formula	symmetry	case	method	remark	cleavage energy [J/m^2]
Ga3Te2Se	#12	2D form, 2 ML	LDA	-	0.2
BiSbS2I2	Pmc21	sheet, 1 layer	PBE+D3(BJ)	-	0.6
BAs	P-6m2	sheet, 1 layer	LDA	-	0.2
Pt3Se4Te2	P3m1	sheet, 1 layer	LDA	-	0.6
MoPI	#186	2D form, 4 ML	PBE+D3(BJ)	-	1.3
Sn3SSe5	#8	2D form, 4 ML	MACE-MPA-0+D3(BJ) (machine-learned potential)	-	0.4
GaIn2Se3	#1	2D form, 2 ML	r2SCAN+D3(BJ)	-	0.3
Sb2SeTe2	#160	2D form, 1 monolayer	PBE+D3(BJ)	-	0.5
vanadium diselenide	#164	2D form, 2 ML	PBE+D3(BJ)	-	0.6
Janus SnSSe	P3m1	sheet, 3 layers	PET-OMat-S+D3(BJ) (machine-learned potential)	-	0.4
Ga2TeSe	#160	2D form, 2 ML	PBE+D3(BJ)	-	0.3
3R-Nb2CS2	-	2D form, 3 ML	PBE+D3(BJ)	-	0.6
BiSbTe3	#8	2D form, 1 monolayer	PBE+D3(BJ)	-	0.4
GeSb2SeTe3	#160	2D form, 1 monolayer	optB88-vdW	-	0.5
ZrHf2Se6	#12	2D form, 1 monolayer	MACE-MPA-0+D3(BJ) (machine-learned potential)	-	0.4
C	R-3m	sheet, 4 layers	LDA	-	0.2
1T-tin diselenide	-	2D form, 5 ML	PET-OMat-S+D3(BJ) (machine-learned potential)	-	0.4
Mo4SSeTe6	#6	2D form, 1 monolayer	PBE+D3(BJ)	-	0.6
1T-titanium diselenide	#164	2D form, 4 ML	LDA	-	0.3
MoTiTe4	#31	2D form, 1 monolayer	r2SCAN+D3(BJ)	-	0.6
GaTeCl	#58	2D form, 1 monolayer	PET-MAD-S 1.6+D3(BJ) (machine-learned potential)	-	0.2
La2GeBr2	#166	2D form, 2 ML	r2SCAN+D3(BJ)	-	0.2
GaIn3TeSe3	#8	2D form, 1 monolayer	SevenNet-0+D3(BJ) (machine-learned potential)	-	0.3
MoWS4	#51	2D form, 3 ML	PET-MAD-S 1.6+D3(BJ) (machine-learned potential)	-	0.5
BN	P-6m2	sheet, 2 layers	rev-vdW-DF2	-	0.4
Bi2SSeTe	#160	2D form, 2 ML	PET-OMAD-S+D3(BJ) (machine-learned potential)	-	0.7
WTaSe4	#12	2D form, 2 ML	PBE+D3(BJ)	-	0.6
CuSnO2	#99	2D form, 3 ML	PBE+D3(BJ)	doubtful	0.4
alpha-titanium trichloride	#148	2D form, 2 ML	PBE+D3(BJ)	-	0.2
BiIn2SbTe6	Cm	sheet, 2 layers	PBE+D3(BJ)	-	0.4
CdCl2	R-3m	sheet, 1 layer	PET-OMat-S+D3(BJ) (machine-learned potential)	-	0.2
PtS2	P-3m1	sheet, 1 layer	rev-vdW-DF2	-	0.4